formula & symmetry & functional & result \\
\hline
tetragonal CmSi$_2$ & I4$_1$/amd & r²SCAN & nearest-neighbour Si–Si distance 2.35 Å; Cm–Si nearest-neighbor distance 3.10 Å \\
monoclinic CaCuGa & C2/m & r²SCAN & closest Cu–Ga contact distance 2.52 Å; closest Ca–Cu contact distance 2.99 Å \\